Calculated properties

We ran r²SCAN + spin-orbit coupling on holes in AgZn2InS4 in I-42m and found that its thermopower at 900 K for a doping level of 1e+18 cm⁻³ is 769 μV K⁻¹, its thermopower at 900 K for a doping level of 1e+19 cm⁻³ is 571 μV K⁻¹, its thermopower at 900 K for a doping level of 1e+20 cm⁻³ is 375 μV K⁻¹ and its thermopower at 900 K for a doping level of 1e+21 cm⁻³ is 191 μV K⁻¹. We ran r²SCAN on BaInGaF6 in P3m1 and found that its one-dimensional r.m.s. amplitude of vibration of barium atoms at 0 K is 0.042 Å, its one-dimensional r.m.s. amplitude of vibration of indium atoms at 0 K is 0.050 Å, its one-dimensional r.m.s. amplitude of vibration of gallium atoms at 0 K is 0.041 Å and its one-dimensional r.m.s. amplitude of vibration of fluorine atoms at 0 K is 0.071 Å. We ran HSE06 + spin-orbit coupling on holes in B4C in Cm and found that its thermopower at 900 K for a doping level of 1e+18 cm⁻³ is 603 μV K⁻¹, its thermopower at 900 K for a doping level of 1e+19 cm⁻³ is 406 μV K⁻¹, its thermopower at 900 K for a doping level of 1e+20 cm⁻³ is 226 μV K⁻¹ and its thermopower at 900 K for a doping level of 1e+21 cm⁻³ is 132 μV K⁻¹. We ran r²SCAN on double perovskite Ca2InNbO6 and found that its mean on-site force constant Φii of Ca is 121 N/m, its mean on-site force constant Φii of In is 277 N/m, its mean on-site force constant Φii of Nb is 456 N/m and its mean on-site force constant Φii of O is 184 N/m.